Computed values

Sn₃TiSSe₇ [#156] | HSEsol | computed Eg (direct): 0.928 eV
NaTlTe₂ (sodium thallium telluride) [#115] | DFT-PBEsol | lowest optical phonon frequency at Γ (imaginary shown as negative): 14.14 cm^-1